Calculated properties

Calculations on a Zr6Ti2Re(001) slab (C2/m) with DFT-r2SCAN yield a γ_surf of 1.7 J/m2.
With r²SCAN+U, we obtain for BaCr2VO6 (Cmc2_1) (temperature: 300) (remark: without scattering by spins) an average lattice thermal conductivity of the isotopically pure crystal at 300 K (BTE, r2SCAN+U) of 8.46 W/(m·K).
Calculations on HoRhGe2 (Immm) with DFT-r2SCAN yield a width of the photon-energy interval showing hyperbolic behaviour of 0.00 eV, a metric chroma (C*) of 0.0, a L* of 74, an a* of 0.00, a CIELAB b* of 0.0 and a lowest plasma energy ħω_p over all polarisations of 1.97 eV.
Calculations on Sc3TaS7 (R-3) with DFT-r2SCAN yield a formation energy per atom of -1.8 eV per atom.